GGA-PBEsol gives a (010) slab of ordered NiGe0.5Si0.5 (space group P2_1/m, no. 11) (3.4 Å thick) (remark: doubtful: it includes the strain energy of another functional's geometry) an E_surf of 1.57 J/m^2.

GGA-PBE gives a (100) slab of ordered Cd0.2Hg0.8Se (space group I-4m2, no. 119) (6.6 Å thick) an E_surf of 0.18 J/m^2.

MACE-MPA-0 (machine-learned potential) gives a (10-10) slab of In (space group P6_3/mmc, no. 194) (14.5 Å thick) an E_surf of 0.32 J/m^2. Experimentally, In (phase not stated) has a mean surface energy of 0.674 J/m² (high temperature, printed temperature unit doubtful).

revPBE predicts that a (100) slab of t-O2Zr (3.6 Å thick) (remark: doubtful: it includes the strain energy of another functional's geometry) has an E_surf of 0.61 J/m^2. In experiments on O2Zr (tetragonal, P42/nmc), the mean surface energy is 0.9 J/m² (powder, nanostructure, surface enthalpy, nanocrystalline, area from XRD crystallite size, oxide melt solution calorimetry).

PBE+D4 gives a (11-20) slab of ordered AlP0.4As0.6 (space group R3m, no. 160) (8.0 Å thick) (remark: doubtful: it includes the strain energy of another functional's geometry) an E_surf of 1.01 J/m^2.

GGA-PBE gives a (010) slab of GeO4Zr (space group Cmmm, no. 65) (6.7 Å thick) (remark: doubtful: it includes the strain energy of another functional's geometry) an E_surf of 0.72 J/m^2.

PET-OMat-S (machine-learned potential) predicts that a (001) slab of CuNi3Pt2 (space group P2/m, no. 10) (6.2 Å thick) has an E_surf of 1.54 J/m^2.

MACE-MPA-0 (machine-learned potential) predicts that a (110) slab of fct FePt (5.7 Å thick) has an E_surf of 2.06 J/m^2.

WC gives a (0001) slab of Ru (17.0 Å thick) (remark: doubtful: it includes the strain energy of another functional's geometry) an E_surf of 3.01 J/m^2.

PET-OMat-S (machine-learned potential) gives the (110) surface of B2 CoGa (space group Pm-3m) (6.1 Å film) an E_surf of 1.37 J/m^2.

RPBE predicts that a (001) slab of karrooite (MgO5Ti2) (5.1 Å thick) (remark: doubtful: it includes the strain energy of another functional's geometry) has an E_surf of 0.96 J/m^2.

r2SCAN+D3(BJ) gives a (100) slab of AlAsIn2Sb2 (space group Imm2, no. 44) (6.6 Å thick) (remark: doubtful: it includes the strain energy of another functional's geometry) an E_surf of 0.66 J/m^2.

GGA-PBE gives a (110) slab of Nb (14.0 Å thick) an E_surf of 2.07 J/m^2. In experiments on Nb (Im-3m), the mean surface energy is 2.1 J/m² (high temperature, near melting point).

RPBE predicts that a (10-10) slab of BiTe2Tl (space group R-3m, no. 166) (4.0 Å thick) (remark: doubtful: it includes the strain energy of another functional's geometry) has an E_surf of 0.26 J/m^2.

optB86b-vdW gives a (0001) slab of La3Y (space group P6_3/mmc, no. 194) (9.0 Å thick) (remark: doubtful: it includes the strain energy of another functional's geometry) an E_surf of 0.99 J/m^2.

EAM (force field) predicts that a (10-11) slab of Al3Ni2 (space group R-3m, no. 166) (4.7 Å thick) has an E_surf of 1.65 J/m^2.

GGA-PBE predicts that a (110) slab of FeScTa (space group Fmmm, no. 69) (4.5 Å thick) (remark: doubtful: it includes the strain energy of another functional's geometry) has an E_surf of 1.98 J/m^2.

GGA-PBE gives a (100) slab of MgSb2 (space group P2_1/m, no. 11) (9.1 Å thick) (remark: doubtful: it includes the strain energy of another functional's geometry) an E_surf of 0.39 J/m^2.

SCAN gives a (100) slab of ordered Mg0.8Zn0.2O (space group C2/m, no. 12) (4.3 Å thick) (remark: doubtful: it includes the strain energy of another functional's geometry) an E_surf of 3.27 J/m^2.

PET-OMat-S (machine-learned potential) predicts that a (010) slab of CoGeNiSi (space group Pmn2_1, no. 31) (5.3 Å thick) has an E_surf of 1.80 J/m^2.

r²SCAN predicts that a (11-20) slab of Al5AsN2P2 (space group R3m, no. 160) (3.6 Å thick) (remark: doubtful: it includes the strain energy of another functional's geometry) has an E_surf of 0.31 J/m^2.

DFT-LDA predicts that a (100) slab of AsCaFe2P (space group I4mm, no. 107) (5.9 Å thick) (remark: doubtful: it includes the strain energy of another functional's geometry) has an E_surf of 2.01 J/m^2.

GGA-PBE predicts that a (11-20) slab of CCrMoN (space group P3m1, no. 156) (7.0 Å thick) (remark: doubtful) has an E_surf of 2.40 J/m^2.

GGA-PBE gives a (010) slab of HfO4V (space group Cmmm, no. 65) (6.7 Å thick) (remark: doubtful) an E_surf of 0.44 J/m^2.